DFT results

When Cd₂HgSeS₂ (Cmc2₁, #36) is calculated with derived from AMSET without the carriers' screening of phonons (r2SCAN's bands fitted to HSE06's, with spin-orbit coupling), and from the phonons' Boltzmann equation (r2SCAN+rVV10), the peak p-type ZT at 600 K with the lattice thermal conductivity scaled from 300 K is 0.59.
We ran r2SCAN+U on KPb2MgZnV3O12 (Ibca) and found that its bulk modulus is 101 GPa.
When Hf2TiO6 (C2/c) is calculated with r2SCAN, of the electrons alone, at long wavelengths, the linear birefringence is 0.128 and the refractive index (RI) is 2.221.
We ran strained cells' levels (r2SCAN, without spin-orbit coupling) on ScCuBaS₃ (Cmcm, #63) and found that its electron DP constant is 1.4 eV.
We ran r2SCAN on Y₁₄N₉S₅ (R3̄m, #166) and found that its lowest of the three principal plasma energies is 1.45 eV, its plasma frequency anisotropy ω_p,mid/ω_p,max along the principal axes is 1, its α_sol (flat surface) is 57 %, its luminous transmittance in daylight (200 nm film) is 6 %, its plasmonic quality factor −ε_1/ε_2 at 555 nm is 0.00 and its R at 555 nm is 10 %.
When the (310) surface of CdAlSiAs3 (C2221) is calculated with r2SCAN, the ionization energy is 5.37 eV.
We ran r2SCAN+rVV10 on BeScSi(101̄3) surface (P6₃/mmc, #194) and found that its E_surf is 2.01 J m-2.
We ran r2SCAN on ZnNiErSi₂(111) surface (P4/nmm, #129) (nonmagnetic calculation) and found that its E_surf is 1.46 J m-2.
When Y4O5S (P-3m1) is calculated with HSE06, the calculated band gap is 4.24 eV.
When Os₃TlO₉ (P6/mmm, #191) is calculated with r2SCAN+rVV10, the G-modulus is 105 GPa and the modulus of elasticity is 268 GPa.
When Ge₄Se₃S (R3m, #160) (temperature: 600, bands: hse06, carriers: holes, doping: 19) is calculated with strained cells' levels (r2SCAN, without spin-orbit coupling), the DP constant for holes is 5.0 eV.
When beta-AlF₃ is calculated with r2SCAN, the r2SCAN Boltzmann-transport lattice thermal conductivity κ_l along the best-conducting direction at 300 K is 13.40 W/mK and the r2SCAN isotope effect P = (κ_pure − κ_nat)/κ_nat on the lattice thermal conductivity at 300 K is 0 %.